CO2Sc3 (Immm)
functional: r²SCAN
density ρ: 4.28 g/cc
decomposition energy ΔE_d (compound minus competing phases): -47 meV per atom
cohesive energy (E_coh): 6.79 eV atom⁻¹
density of states at the Fermi energy: 0.22 per eV per atom

filled Re3B-type NPV3
functional: r²SCAN
density ρ: 5.99 g/cc
decomposition energy ΔE_d (compound minus competing phases): 17 meV per atom
cohesive energy (E_coh): 5.49 eV atom⁻¹
density of states at the Fermi energy: 0.63 per eV per atom

BaDy2NiO5 (Pnma)
functional: r²SCAN+U
density ρ: 8.15 g/cc
decomposition energy ΔE_d (compound minus competing phases): -4 meV per atom

AgMo6Se8 (R-3)
functional: r²SCAN
density ρ: 6.94 g/cc
decomposition energy ΔE_d (compound minus competing phases): 41 meV per atom
cohesive energy (E_coh): 4.35 eV atom⁻¹
density of states at the Fermi energy: 0.68 per eV per atom